Calculated properties

Compound, Case, Functional, Remark, Result
zinc-blende CdTe, "antimony-for-cadmium substitution, charge +1, atom: Cd with 4 Te at 2.82 to 2.89 Å, 4.7 Å from the defect", r2SCAN, -, net Bader charge on Cd in the ground state 0.60 e; change in Cd Bader charge relative to the perfect crystal 0.00 e
reaction C6H6* → cyclo[CCHCHCHCHCH]* + H* on Si/Ti-terminated Ti5Si3(0001), -, harmonic transition-state theory on optB88-vdW//rev-vdW-DF2, the same calculation in rev-vdW-DF2 missed its lab check on barriers; the program warned about an electronic state, "log₁₀ of the forward rate constant kf (s⁻¹) at 200 °C 3.0; log₁₀ of the forward rate constant kf (s⁻¹) at 300 °C 4.7; log₁₀ of the forward rate constant kf (s⁻¹) at 400 °C 6.0; log10 kb (s⁻¹ per site, unit coverages) at 300 °C -2.3; log₁₀ of the surface reaction probability per collision from the gas phase at 300 °C 0.0"
bare (111)-oriented Rh, "band of the rock of CH3 bonded to Al and Rh (the higher in wavenumber of 2 such; one mode per cell) at the reacting site before the step Cl* + AlMe2* → AlMe2Cl (earlier: AlMe2Cl monomer dissociates at its bond to Cl), cell area 1.0 nm²", r2SCAN+rVV10, not checked against measurements, infrared band strength per cell for out-of-plane polarisation 0.0 km/mol
a single Co adatom at a close-packed step of Au(100), -, transition-state theory on r2SCAN+rVV10, this method missed its lab check on barriers, "hopping rate per path along the step edge, at its foot, at 25 °C 780 s⁻¹; hopping rate per path along the step edge, at its foot, at 100 °C 72000 s⁻¹; hopping rate per path along the step edge, at its foot, at 250 °C 1.2e+07 s⁻¹; hopping rate per path along the step edge, at its foot, at 400 °C 2.2e+08 s⁻¹"
"SiCl4 adsorbed on Si-terminated RhSi(011) (MnP type, axes b < a < c) carrying 7.6 preadsorbed Cl per nm²", surface cell area 1.58 nm², rev-vdW-DF2, -, Bader charge on the adsorbate (net) 0.01 e; ΔΦ_ads -0.01 eV; harmonic ν_max of the adsorbate 591 1/cm
Si-I, "indium-gold pair (In_Si–Au_Si), charge +1, spin 1/2, about Cs symmetry, nucleus: Si with 3 Si at 2.33 to 2.37 Å and 1 Au at 2.43 Å, 4.15 Å from the atom with the most spin, mean of 2 alike", HSE06, "rough, as it's sensitive to the k-mesh; the isotropic part lacks core polarization", smallest-magnitude principal value of the ²⁹Si hyperfine tensor -4.07 MHz; middle principal silicon-29 HFC value by magnitude -5.22 MHz; largest-magnitude principal component of A(²⁹Si) -31.8 MHz
cubic O3Y2, "nitrogen-germanium pair (N_O–Ge_Y), charge 0, on the Y site with 6 O at 2.25 to 2.33 Å, atom: N with 1 Ge at 1.83 Å and 3 Y at 2.39 to 2.45 Å, part of the defect", HSE06 ΔSCF on r2SCAN geometries, such values missed their lab check, N 1s BE shift referenced to the nitrogen-on-oxygen defect with charge -1 1.59 eV
clean TiN(100) slab, "C atom (bonded to 3 H and C) of intact adsorbed RuCpEt(CO)2, areal coverage of 0.86 per square nanometer", r2SCAN ΔSCF on r2SCAN+rVV10 geometries, "its lab check passed, but had no case like this; the hole is probably overscreened in this small cell", "binding energy of the C 1s photoemission line (zero at the Fermi level, calibrated using one measured line) 285.55 eV"